{"compound": "CoIr2Ge4 (cobalt iridium germanide)", "space_group": "C2/m", "system": "193Ir Mössbauer spectroscopy", "method": "r²SCAN", "isomer shift against Ir metal (Ir) [mm/s]": -0.14}
{"compound": "Tl3IrF6 (thallium iridium fluoride)", "space_group": "Immm", "system": "193Ir Mössbauer spectroscopy", "method": "r²SCAN", "isomer shift against Ir metal (Ir) [mm/s]": -3.01}
{"compound": "Ni-Rh-Ir compound Ni3Rh4Ir2", "space_group": "C2/m", "system": "193Ir Mössbauer spectroscopy", "method": "r²SCAN", "isomer shift against Ir metal (Ir) [mm/s]": 0.72}
{"compound": "Mg-Ir-Au compound Mg4IrAu3", "space_group": "P4/mmm", "system": "193Ir Mössbauer spectroscopy", "method": "r²SCAN", "isomer shift against Ir metal (Ir) [mm/s]": -0.34}
{"compound": "Eu-Rh-Ir-Sn compound Eu2RhIrSn4", "space_group": "Amm2", "system": "193Ir Mössbauer spectroscopy", "method": "r²SCAN", "isomer shift against Ir metal (Ir) [mm/s]": -0.24}
{"compound": "Sc6IrIn5", "space_group": "Immm", "system": "193Ir Mössbauer spectrum", "method": "r²SCAN", "isomer shift against Ir metal (Ir) [mm/s]": 1.59}
{"compound": "CeIrSi3 (cerium iridium silicide)", "space_group": "I4mm", "system": "193Ir Mössbauer spectroscopy", "method": "r²SCAN", "isomer shift against Ir metal (Ir) [mm/s]": 0.70}
{"compound": "NiRh4IrGa2", "space_group": "P4/mmm", "system": "193Ir Mössbauer spectrum", "method": "r²SCAN", "isomer shift against Ir metal (Ir) [mm/s]": 0.11}
{"compound": "Gd6IrCl10 (gadolinium iridium chloride)", "space_group": "P-1", "system": "193Ir Mössbauer spectroscopy", "method": "r2SCAN+rVV10", "isomer shift against Ir metal (Ir) [mm/s]": 3.75}
{"compound": "Mg3Ir4Si (magnesium iridium silicide)", "space_group": "I4/mmm", "system": "193Ir Mössbauer spectroscopy", "method": "r²SCAN", "isomer shift against Ir metal (Ir) [mm/s]": -0.46}
{"compound": "SrRuIrP2 (strontium ruthenium iridium phosphide)", "space_group": "I-4m2", "system": "193Ir Mössbauer spectroscopy", "method": "r²SCAN", "isomer shift against Ir metal (Ir) [mm/s]": -0.29}
{"compound": "Y-Mg-Ir compound Y2MgIr2", "space_group": "C2/c", "system": "193Ir Mössbauer spectroscopy", "method": "r²SCAN", "isomer shift against Ir metal (Ir) [mm/s]": 1.80}
{"compound": "MgIr2Zn6", "space_group": "R-3m", "system": "193Ir Mössbauer spectrum", "method": "r²SCAN", "isomer shift against Ir metal (Ir) [mm/s]": -1.08}
{"compound": "Ba3InIr2O9 (barium indium iridium oxide)", "space_group": "P63/mmc", "system": "193Ir Mössbauer spectroscopy", "method": "r²SCAN", "isomer shift against Ir metal (Ir) [mm/s]": -0.53}
{"compound": "Sr-Ir-In compound Sr3IrIn3", "space_group": "C2/m", "system": "193Ir Mössbauer spectroscopy", "method": "r²SCAN", "isomer shift against Ir metal (Ir) [mm/s]": 0.59}
{"compound": "Ni-Ir-Zn compound Ni6IrZn3", "space_group": "P21/m", "system": "193Ir Mössbauer spectroscopy", "method": "r²SCAN", "isomer shift against Ir metal (Ir) [mm/s]": 0.88}